Simulation summary

Q: What does HSE06 hybrid DFT give for PdNi3Si4 [Amm2] (+2% biaxial strain in the (100) plane, other dimensions held)?
A: The near-Fermi-level density of states (DOS, window half-width ≈ 0.2 eV) is 0.205 states/eV per atom.

Task: estimate the HSE06 hybrid DFT result for Sc2AsTe [R-3m, #166].
Answer: near-Fermi-level density of states (DOS, window half-width ≈ 0.2 eV) 0.371 states/eV per atom and mean Fermi velocity ⟨vF⟩ 5.821 10⁵ m/s

Task: estimate the HSE06 hybrid DFT result for SrZnGaGe2 [I-4m2, #119] (same cell size and shape as SrMgGaGe2).
Answer: near-Fermi-level density of states (DOS, window half-width ≈ 0.2 eV) 0.303 states/eV per atom

Q: What does DFT-LDA give for SrCuIn2Ge [I4mm, #107] (same cell size and shape as SrAuIn2Ge)?
A: The near-Fermi-level density of states (DOS, window half-width ≈ 0.2 eV) is 0.240 states/eV per atom.

Task: estimate the DFT-LDA result for Mg8In [I4/mmm, #139].
Answer: near-Fermi-level density of states (DOS, window half-width ≈ 0.2 eV) 0.392 states/eV per atom

Task: estimate the LDA+SOC result for HfMoSi2C4 [P3m1, #156] (biaxially strained by +2% in the (0001) plane, cell otherwise fixed) (remark: doubtful: the average over energy may be far from the value at the Fermi level itself, and can even change the other way).
Answer: near-Fermi-level density of states (DOS, window half-width ≈ 0.2 eV) 0.342 states/eV per atom

Task: estimate the optB86b-vdW result for HfZrSe2Te2 [C2/m] (-2.4% biaxial strain in the (100) plane).
Answer: near-Fermi-level density of states (DOS, window half-width ≈ 0.2 eV) 0.196 states/eV per atom

Q: What does DFT (PBEsol) give for CaYCuAg [F-43m, #216]?
A: The near-Fermi-level density of states (DOS, window half-width ≈ 0.2 eV) is 0.714 states/eV per atom, the mean Fermi velocity ⟨vF⟩ is 5.291 10⁵ m/s, the Hill shear modulus is 27.51 GPa, the VRH-averaged elastic modulus E is 71.76 GPa, the c11 is 90.42 GPa and the c12 is 46.30 GPa.

Q: What does DFT (PBEsol) give for Y2Pt3AuAl2 [P3m1, #156]?
A: The near-Fermi-level density of states (DOS, window half-width ≈ 0.2 eV) is 0.537 states/eV per atom, the Hill shear modulus is 48.12 GPa, the VRH-averaged elastic modulus E is 129.1 GPa, the c11 is 207.2 GPa, the c12 is 129.0 GPa and the c13 is 92.14 GPa.

Q: What does r2SCAN meta-GGA give for ζ′-Au5Sn?
A: The near-Fermi-level density of states (DOS, window half-width ≈ 0.2 eV) is 0.266 states/eV per atom.

Q: What does r2SCAN meta-GGA give for TaNb2Mn [Immm, #71] (same cell size and shape as HfNb2Mn)?
A: The near-Fermi-level density of states (DOS, window half-width ≈ 0.2 eV) is 0.588 states/eV per atom and the mean Fermi velocity ⟨vF⟩ is 5.094 10⁵ m/s.

Task: estimate the r2SCAN meta-GGA result for SrCd2Ge2 [I4/mmm, #139].
Answer: near-Fermi-level density of states (DOS, window half-width ≈ 0.2 eV) 0.355 states/eV per atom, intraband plasma frequency ωp (isotropic average) 3.922 eV, in-plane Drude plasma frequency 3.665 eV, ħω_p,c 4.392 eV, direction-averaged ρλ 20.28 10⁻¹⁶ Ω m² and in-plane ρλ product 26.16 10⁻¹⁶ Ω m²

Task: estimate the r2SCAN meta-GGA result for Lu2RuAgC [P4/mmm, #123].
Answer: near-Fermi-level density of states (DOS, window half-width ≈ 0.2 eV) 0.455 states/eV per atom, intraband plasma frequency ωp (isotropic average) 4.408 eV, in-plane Drude plasma frequency 3.659 eV, ħω_p,c 5.615 eV, direction-averaged ρλ 15.22 10⁻¹⁶ Ω m² and in-plane ρλ product 21.62 10⁻¹⁶ Ω m²

Q: What does HSE06 hybrid DFT give for TiTaNb2 [Pmmm, #47]?
A: The near-Fermi-level density of states (DOS, window half-width ≈ 0.2 eV) is 1.310 states/eV per atom, the mean Fermi velocity ⟨vF⟩ is 4.764 10⁵ m/s, the Hill shear modulus is 41.76 GPa, the VRH-averaged elastic modulus E is 115.8 GPa, the Poisson's ratio (Voigt–Reuss–Hill average) is 0.386 and the longitudinal sound velocity vl (polycrystalline) is 4.811 km s⁻¹.

Task: estimate the r2SCAN meta-GGA result for TaNbVN3 [Cm, #8].
Answer: near-Fermi-level density of states (DOS, window half-width ≈ 0.2 eV) 0.084 states/eV per atom

Q: What does DFT (PBEsol) give for ZnNi2AuN [P4/mmm]?
A: The near-Fermi-level density of states (DOS, window half-width ≈ 0.2 eV) is 0.616 states/eV per atom, the Hill shear modulus is 53.67 GPa, the VRH-averaged elastic modulus E is 147.5 GPa, the c11 is 312.7 GPa, the c12 is 184.7 GPa and the c13 is 144.1 GPa.

Q: What does r²SCAN+SOC give for PtGe [P213, #198]?
A: The near-Fermi-level density of states (DOS, window half-width ≈ 0.2 eV) is 0.291 states/eV per atom.

Task: estimate the HSE06 hybrid DFT result for W4AlC2As [P-6m2, #187].
Answer: near-Fermi-level density of states (DOS, window half-width ≈ 0.2 eV) 0.486 states/eV per atom

Task: estimate the optPBE-vdW result for Ba2N [P4/nmm, #129] (remark: doubtful).
Answer: near-Fermi-level density of states (DOS, window half-width ≈ 0.2 eV) 0.575 states/eV per atom

Q: What does DFT (PBEsol) give for AgAlB4 [Immm, #71]?
A: The near-Fermi-level density of states (DOS, window half-width ≈ 0.2 eV) is 0.188 states/eV per atom, the Hill shear modulus is 67.31 GPa, the VRH-averaged elastic modulus E is 179.9 GPa, the intraband plasma frequency ωp (isotropic average) is 6.601 eV, the direction-averaged ρλ is 10.76 10⁻¹⁶ Ω m² and the Poisson's ratio (Voigt–Reuss–Hill average) is 0.337.

Task: estimate the vdW-DF2 result for TiMoPt2Al4 [Pmmm, #47].
Answer: near-Fermi-level density of states (DOS, window half-width ≈ 0.2 eV) 0.764 states/eV per atom

Q: What does r2SCAN meta-GGA give for In2TiH6 [C2/m, #12]?
A: The near-Fermi-level density of states (DOS, window half-width ≈ 0.2 eV) is 0.271 states/eV per atom.

Q: What does r²SCAN-L give for Pt2Mo-type VNi2 [Immm, #71] ((001) plane strained biaxially by -2.4%)?
A: The near-Fermi-level density of states (DOS, window half-width ≈ 0.2 eV) is 0.795 states/eV per atom and the mean Fermi velocity ⟨vF⟩ is 3.661 10⁵ m/s.

Task: estimate the MS-B86bl result for AuLi4 [I4/mmm, #139] (same cell size and shape as AuMg4).
Answer: near-Fermi-level density of states (DOS, window half-width ≈ 0.2 eV) 0.373 states/eV per atom